Formula  Symmetry  System  Method  Remark  Result
N interstitial near the amorphous HfO2/amorphous In3GaZn2O8 interface  -  0.6 Å into the amorphous In3GaZn2O8 from interface 2, bonded to 2 O at charge +3, bonded to 2 Hf + 1 In + 1 O at charge -1  HSE06 hybrid DFT  one site in one model; this method missed its lab check  isotropic part of the 14N hyperfine tensor at the atom with the largest spin, charge state +2 30.9 MHz
a free-standing (011) film of 8 cation layers cut from polar orthorhombic (Pca21) HfO2  -  polar axis c, 1×2 cell, with 1 × (OH⁻ added on the positive face and H⁺ added on the negative face) per 74 Å² cell  r²SCAN+rVV10  not checked against measurements  polar displacement at the film centre normalised to bulk, projected on the bulk polarisation direction 60 %; magnitude of the in-plane cation–anion polar displacement at the film center 0.110 Å
zinc-blende GaAs  F-43m  B on Ga's site next to O on As's site, charge 0, spin 1/2, about C3v symmetry, nucleus: Ga with 4 As at 2.45 to 2.46 Å, 6.51 Å from the atom with the most spin, mean of 3 alike  r²SCAN on HSE06 geometries  this charge is never the stable one  local spin population from Voronoi analysis 0.002 electrons
Cl on O's site in amorphous InGaZnO4 (cooled at 3 K/ps)  -  at an O site originally bonded to Ga at 1.85 Å, Zn at 1.96 Å, In at 2.16 Å, In at 2.38 Å  r2SCAN meta-GGA  a learned potential made the glass; not checked against measurements; one site in one model  Fermi level, counted upwards from the conduction band minimum, at which the ion takes two electrons and parts into a neutral O vacancy and a distant ion (charge +1) 0.39 eV
non-crystalline AlOF  -  ligand transfer F* + SiCl3(CH3) → Cl* + SiFCl2(CH3), which hands Cl to a top Al atom (originally bonded to 4 F and 2 O), 1.39 nm² slab cell  transition-state theory on RPBE//r²SCAN+rVV10  r2SCAN+rVV10 missed its lab check on barriers; one site of one small amorphous model; the barrier may be largely the molecule's release from another site; the starting site has a lower form  log10 of the rate per empty site in s⁻¹ for gas-phase reactant at 1 Torr crossing the barrier at 150 °C -21.3; log10 of the rate per empty site in s⁻¹ for gas-phase reactant at 1 Torr crossing the barrier at 250 °C -17.1; log10 of the rate per empty site in s⁻¹ for gas-phase reactant at 1 Torr crossing the barrier at 350 °C -14.3
hexagonal lanthana  -  substitutional Cr on the La site (Cr_La), spin-polarized, total moment 2 μB at charge state +1 and 3 μB at charge state 0  r2SCAN meta-GGA  the host also self-traps holes; such barriers missed their lab check, and real ones can be far lower  Marcus activation energy for hole capture by the defect in charge state 0 0.20 eV
sinoite (disilicon dinitride oxide)  -  B-O pair (B_Si–O_N), charge-state-specific ground-state geometry  HSEsol  the supercell may bias an open shell's anisotropy; not checked against measurements  lowest principal elastic dipole moment at charge +1 and E_F = E_v (positive sign: defect expands the lattice) -14.2 eV; second-largest principal value of the elastic dipole tensor P_ij at q = +1 with the Fermi level at the valence band edge (positive sign for expansion) -9.0 eV; P_1 in the +1 charge state for E_F = E_v (elastic dipole principal values ordered P_1 ≥ P_2 ≥ P_3, positive for dilatation of the crystal) -0.2 eV
bare a-Al2O3  -  one impact of a neutral 50 eV Ar atom, impacting along the normal, in-plane distances 0.83 Å from O (1.5 Å below the top) and 1.21 Å from Al (1.9 Å below the top), at 0 K, when the force on the projectile peaks  r²SCAN molecular dynamics  one trajectory, not a mean; a learned potential made the glass  force acting on the projectile 34.4 eV/Å; nearest-neighbour projectile–O separation d_NN 1.55 Å; depth of the impinging particle referenced to the topmost atom of the host (positive downwards) 0.60 Å; projectile kinetic energy 27.26 eV
Ni (100) surface, no adsorbates  -  etch step XeF2(g) → F (on 2 Ni) + XeF (on 2 Ni) (XeF2 breaking its Xe-F bond), 0.96 nm² slab cell  r²SCAN+rVV10  not checked against measurements; no saddle was found  barrier height measured from the initial state of the reaction path 0.00 eV
bare β-Si3N4(0001)  -  surface N atom (bonded to 2 Si, and to Si of the adsorbate; 0.2 Å below the adsorbate-free surface's top heavy atom) beside reacted SiHCl3 (split into Cl2HSi (on N and Si) and Cl (on Si)), coverage 0.67 per nm²  r²SCAN on r²SCAN+rVV10 geometries  the surface is metastable, as it has a lower form; other products may be lower  Bader atomic charge q(N) in the electronic ground state -2.29 e; net Bader charge of the core-ionized nitrogen atom, core-hole charge included -1.72 e
amorphous gallium-zinc oxide (1:1 Ga:Zn)  -  Ga atom (with a share of the trapped electrons; neighbours O at 1.86, 1.97 and 2.11 Å; nearest metal Zn at 2.59 Å; 1.55 Å from the defect) at an O vacancy (charge 0; the missing O was bonded to 2 Ga and 1 Zn; nearest metals Ga at 1.6 Å, Zn at 1.7 Å, Ga at 2.8 Å, Zn at 3.0 Å and Ga at 3.2 Å)  r²SCAN ΔSCF  not checked against measurements; a learned potential made the glass  Ga 2p core-level shift (CLS) from the mean Ga binding energy in the pristine film -0.39 eV
gas-phase protolysis Ni(CH2CHCH2)Cp + CH3C(O)OH → Ni(CH3C(O)O)Cp + CH3CHCH2  -  -  ωB97X-D3(BJ)  spin-contaminated  molar activation entropy from infinitely separated reactants along the singlet reaction path at 1 bar and 298 K -164.2 J/(mol K); ZPE correction to the singlet barrier height measured from the isolated reactants -13.4 kJ mol⁻¹
zirconium carbide  Fm-3m  Os diffusion by exchange with a vacancy, Zr sublattice, paired with V_Zr, rich limits at the elemental references or the onset of spontaneous vacancy formation, other compounds not considered  PBEsol on r²SCAN geometries  the same calculation in r2SCAN missed its lab check; a lower path may be missing; diffusion in real samples may be far faster  Q with thermal equilibrium vacancies (Zr-rich limit) 10.63 eV; Q with thermal equilibrium vacancies (C-rich limit) 9.67 eV
*BH3 → *BH2 + *H on Mo(321) predosed with boron to 16.2 atoms nm⁻²  -  slab cell with a surface area of 1.11 nm²  harmonic transition-state theory on rev-vdW-DF2  this method missed its lab check on clean surfaces' barriers; the barrier may be too high, as the path starts above the reactants' lowest state; the surface itself rearranges; the layer rearranges into a higher form than its reference, and a lower one may exist; the search may have missed a lower arrangement of the layer  lg(k_fwd/s⁻¹) at 200 °C 7.0; lg(k_fwd/s⁻¹) at 300 °C 8.1; lg(k_fwd/s⁻¹) at 400 °C 8.9; log₁₀(k_−1/s⁻¹), reverse step, per site with θ = 1 for each reacting adsorbate, T = 300 °C 6.5; reactive sticking coefficient at 300 °C (log10) 0.0
monoclinic zirconium dioxide  P21/c  C-Sc pair (C_O–Sc_Zr), charge 0, spin 1/2, on the O site with 3 Zr at a mean 2.09 Å, about C1 symmetry, nucleus: O with 3 Zr at 2.15 to 2.25 Å and 1 Sc at 2.21 Å, 2.66 Å from the atom with the most spin  PBEsol on HSE06 geometries  this charge is never the stable one  ¹⁷O isotropic hyperfine coupling constant -17.1 MHz; anisotropic ¹⁷O hyperfine coupling constant b (A∥ = a + 2b) -6.30 MHz; nuclear quadrupole coupling constant of ¹⁷O 0.79 MHz; local spin population from Voronoi analysis 0.045 electrons
CH3CH(CH3)OH* → CH3CH(CH2)OH* + H* on acac-precovered Ru(0001) (2.5 acac/nm²)  -  1.59 nm² cell, acac: acetylacetonate  rev-vdW-DF2  this method missed its lab check on clean surfaces' barriers; the clean surface's cell may differ in width  transition-state energy relative to that on the clean surface, both referenced to the gas phase 0.38 eV
wurtzite GaN  P63mc  Fe on Ga's site next to Zn on Ga's site, charge 0, spin 2, about C1 symmetry, nucleus: Ga with 4 N at 1.94 to 1.98 Å, 3.2 Å from the atom with the most spin  HSE06 hybrid DFT  -  ⁶⁹Ga quadrupole coupling constant 11.9 MHz; asymmetry parameter η 0.13; local spin population from Voronoi analysis 0.011 electrons; local s-channel spin population (PAW-sphere projection) 0.003 electrons; p-orbital spin population in the atom's PAW sphere 0.008 electrons; d-orbital spin population in the atom's PAW sphere 0.001 electrons
low quartz (silica)  -  C-Zr pair (C_O–Zr_Si), charge +1, spin 1/2, about C1 symmetry, nucleus: O with 2 Si at 1.60 to 1.62 Å, 2.88 Å from the atom with the most spin  r²SCAN on HSE06 geometries  a lower, rearranged state exists  nuclear quadrupole coupling constant of ¹⁷O -4.87 MHz; local spin population from Voronoi analysis 0.022 electrons
α-quartz GeO2  P3121  Al on Ge's site next to a vacancy of O, charge +1  r2SCAN meta-GGA  such values missed their lab check  ΔE_B(O 1s) w.r.t. perfect bulk (initial-state approx., 1 atom, 4.7 Å from defect center) 0.96 eV; ΔE_B(O 1s) w.r.t. perfect bulk (initial-state approx., 1 atom, 4.8 Å from defect center) 1.60 eV; ΔE_B(Ge 2p) w.r.t. perfect bulk (initial-state approx., 1 atom, 4.8 Å from defect center) 0.69 eV; ΔE_B(O 1s) w.r.t. perfect bulk (initial-state approx., 1 atom, 5.2 Å from defect center) 0.87 eV; ΔE_B(Ge 2p) w.r.t. perfect bulk (initial-state approx., 1 atom, 6.2 Å from defect center) 0.99 eV
amorphous GeS2  -  reaction S-S + NH3 → S-NH2 + H-S of one molecule with one S-S bond, at one 2.06 Å bond picked as typical, with the attacked S bonded to 1 S and 1 Ge, and the leaving S to 1 S and 1 Ge at an angle of 94° to the bond  r²SCAN+rVV10  this method missed its lab check on reaction energies; a learned potential made the glass; includes a lasting rearrangement of the glass  Δ_rE relative to the infinitely separated molecule and glass, negative if exoergic 0.56 eV
Hf(OH)4(H2O)2 + C3H7NO3 = Hf(C3H6NO3)(OH)3(H2O) + 2 H2O (aqueous)  -  ligand, in any protonation state: L-serinate  ωB97M-V/SMD//B3LYP-D4 with 12 explicit outer waters plus a DLPNO-CCSD(T) correction found without them  not checked against measurements, and ωB97M-V/SMD's mean absolute error on binding constants is 2.5 log units  common logarithm of the reaction equilibrium constant at 25 °C 5.1
ZB indium phosphide  -  In interstitial (In_i), charge-state-specific ground-state geometry  DD-r²SCAN  -  (2+/+) defect level above the top of the valence band 0.88 eV; rate of change with pressure of E_T − E_V for the (+2/+1) level 0 meV/GPa; pressure derivative of the (+2/+1) level depth below the conduction-band minimum 87 meV/GPa
Zn2SnO4 (P4122) doped to 3.1×10²¹ cm⁻³ with W on the Zn sublattice (12.5% of sites)  -  ordered neutral dopants, site CN = 6 (O neighbors), undoped-host lattice (r2SCAN), site sym. 2, w/o SOC  HSE06 on r²SCAN geometries  this method missed its lab check  rigid-band blue shift of the absorption edge of the undoped host at the same electron density 1.940 eV; optical mass for the same number of electrons added to the frozen bands of the undoped host 0.567 mₑ; unscreened plasma energy of the undoped host in the rigid-band approximation at the same electron concentration 2.74 eV
the reaction Ni(tmeda)Cl2* → Ni(CH3N(CH2)CH2CH2N(CH3)CH3)Cl2* + H* on Al/Ni-terminated NiAl(110) precovered with 3.0 CH3CH(CH2)CH3 per nm²  -  1.64 nm² cell, tmeda: tetramethylethylenediamine  rev-vdW-DF2  the barrier may be far too high, as the path may not begin at the reactant's lowest pose; the barrier may be too low, as DFT didn't follow the whole path  C-H separation at the saddle point for the dissociating bond 1.60 Å; TS imaginary mode frequency with a frozen slab (absolute value) 1027 cm^-1; net adsorbate charge at the transition state from Bader analysis -0.92 e; zero-point energy correction to the forward activation energy -0.17 eV